Simulation summary

## Ta2Ge2C (space group P63/mmc)
r²SCAN results
net magnetization: 0.0 μ_B/atom

## wolframite-type MgWO4 (space group P2/c)
r2SCAN+U results
net magnetization: 0.0 μ_B/atom

## Zr3Tl2B4 (space group P-3m1)
r²SCAN results
net magnetization: 0.1 μ_B/atom

## Pd8AsS7 (space group P1)
r²SCAN results
net magnetization: 0.0 μ_B/atom

## Hf3N2 (space group R3m)
r²SCAN results
net magnetization: 0.0 μ_B/atom

## TlMg6Zn7Te7Se7 (space group R3)
r²SCAN results
net magnetization: 0.0 μ_B/atom

## CsBa6HfRu4O18 (space group R3m)
r2SCAN+rVV10 results
net magnetization: 0.0 μ_B/atom

## BeB2C2 (space group P-3m1)
r²SCAN results
net magnetization: 0.0 μ_B/atom

## In4Hf3O12 (space group P-1)
r²SCAN results
net magnetization: 0.0 μ_B/atom

## SrO (space group P63/mmc)
r²SCAN results
net magnetization: 0.0 μ_B/atom

## CsNb5W4Si18N36 (space group P-6)
r²SCAN results
net magnetization: 0.0 μ_B/atom

## V3As2O9 (space group P4bm)
r2SCAN+U results
remark: the magnetic order is undecided
net magnetization: 0.0 μ_B/atom

## La2Rh (space group Pnma)
r²SCAN results
net magnetization: 0.0 μ_B/atom

## Hg(NO3)2 (space group P42/nmc)
r2SCAN+D4 results
net magnetization: 0.0 μ_B/atom

## Zr2N2Te (space group C2/c)
r²SCAN results
net magnetization: 0.0 μ_B/atom

## SnNbS2 (space group P63/mmc)
r2SCAN+rVV10 results
net magnetization: 0.0 μ_B/atom

## Y2Th4SnSe12 (space group Pm)
r2SCAN+rVV10 results
net magnetization: 0.0 μ_B/atom

## Rh2InH2 (space group I4/mmm)
r2SCAN+rVV10 results
net magnetization: 0.0 μ_B/atom

## Ca2U3O4Cl14 (space group P-1)
r2SCAN+rVV10 results
net magnetization: 0.0 μ_B/atom

## NaNbO3 (space group P-1)
GGA-PBEsol results
net magnetization: 0.0 μ_B/atom

## TaIrGe (space group P-62m)
r²SCAN results
remark: the magnetic order is undecided
net magnetization: 0.0 μ_B/atom

## LiCu4Sb (space group F-43m)
GGA-PBEsol results
net magnetization: 0.0 μ_B/atom

## AgGaSi3H2Br3 (space group P-1)
r²SCAN results
net magnetization: 0.0 μ_B/atom

## TlAl2N2 (space group P3m1)
r²SCAN results
net magnetization: 0.0 μ_B/atom